gas-phase dissociative ionization e⁻ + SnMeI → SnMe + I⁺ + 2 e⁻ by CCSD(T)//ωB97X-D3(BJ) (remark: not checked against measurements) -> thermodynamic threshold energy at 0 K 13.00 eV
Ti(OH)⁺ + O + 2e⁻ channel in electron ionization of gaseous TiO(OH) by B2GP-PLYP-D3(BJ)//ωB97X-D3(BJ) (remark: not checked against measurements) -> thermodynamic threshold energy at 0 K 13.49 eV
gas-phase dissociative ionization e⁻ + InCl(NEtMe) → In(NEtMe)⁺ + Cl + 2 e⁻ by B2GP-PLYP-D3(BJ)//ωB97X-D3(BJ) (remark: not checked against measurements) -> thermodynamic threshold energy at 0 K 9.18 eV
gas-phase dissociative electron attachment e⁻ + WCl5(PMe3) → WCl5⁻ + PMe3 by r2SCAN-D4//ωB97X-D3(BJ) (remark: not checked against measurements) -> thermodynamic threshold energy at 0 K -1.60 eV
gas-phase dissociative ionization e⁻ + SnCl3(OtBu) → SnCl3 + OtBu⁺ (rearranged) + 2 e⁻ by r2SCAN-D4//ωB97X-D3(BJ) (remark: not checked against measurements) -> thermodynamic threshold energy at 0 K 8.87 eV
the gas-phase dissociative ionization e⁻ + PF2Cl → PF2 + Cl⁺ + 2 e⁻ by ωB97M-V//ωB97X-D3(BJ) (remark: not checked against measurements) -> thermodynamic threshold energy at 0 K 16.73 eV
gas-phase DEA reaction e⁻ + LiCl → Li + Cl⁻ by r2SCAN-D4//ωB97X-D3(BJ) (remark: not checked against measurements) -> thermodynamic threshold energy at 0 K 1.16 eV
the gas-phase dissociative ionization e⁻ + Pt(MeCp)Me → PtMe⁺ + MeCp + 2 e⁻ by ωB97M-V//ωB97X-D3(BJ) (remark: not checked against measurements; a ground state's spin is unsure; spin-contaminated; lacks the spin-orbit correction) -> thermodynamic threshold energy at 0 K 11.18 eV
gas-phase dissociative electron attachment e⁻ + TeHEt → TeH + C2H5⁻ by r2SCAN-D4//ωB97X-D3(BJ) (remark: not checked against measurements) -> thermodynamic threshold energy at 0 K 2.37 eV
H⁻ formation from gaseous GeH4 by electron-induced ion-pair dissociation, leaving GeH3⁺ by B2GP-PLYP-D3(BJ)//ωB97X-D3(BJ) (remark: not checked against measurements) -> thermodynamic threshold energy at 0 K 10.91 eV
the gas-phase ion-pair formation e⁻ + TaClBr2 → TaBr2⁺ + Cl⁻ + e⁻ by PBE0-D3(BJ)//ωB97X-D3(BJ) (remark: not checked against measurements; a ground state's spin is unsure) -> thermodynamic threshold energy at 0 K 8.79 eV
gas-phase ion-pair formation e⁻ + GaMe2(NEtMe) → GaMe2⁻ + NEtMe⁺ (rearranged) + e⁻ by PBE0-D3(BJ)//ωB97X-D3(BJ) (remark: not checked against measurements) -> thermodynamic threshold energy at 0 K 7.63 eV
the gas-phase dissociative ionization e⁻ + SnCl3(NCO) → SnCl2(NCO)⁺ + Cl + 2 e⁻ by r2SCAN-D4//ωB97X-D3(BJ) (remark: not checked against measurements) -> thermodynamic threshold energy at 0 K 12.21 eV
gas-phase dissociative electron attachment e⁻ + ZrCp(NMe2)3 → Zr(NMe2)3 + Cp⁻ by PBE0-D3(BJ)//ωB97X-D3(BJ) (remark: not checked against measurements) -> thermodynamic threshold energy at 0 K 2.28 eV
the gas-phase dissociative ionization e⁻ + (SiMeCl2)2 → CH3SiCl2SiCl2⁺ + CH3 + 2 e⁻, parent molecule: 1,1,2,2-tetrachloro-1,2-dimethyldisilane by PBE0-D3(BJ)//ωB97X-D3(BJ) (remark: not checked against measurements) -> thermodynamic threshold energy at 0 K 11.02 eV
gas-phase DEA reaction GeH2(NH3) + e⁻ → GeH(NH3) + H⁻ by r2SCAN-D4//ωB97X-D3(BJ) (remark: not checked against measurements) -> thermodynamic threshold energy at 0 K 2.25 eV